{"formula": "GeSi3O8", "sg": "P321, No. 150", "case": "ordered, space group P321, 50% unlike pairs", "xc": "PBEsol", "ΔE vs. P3 order [meV atom⁻¹]": 0.035}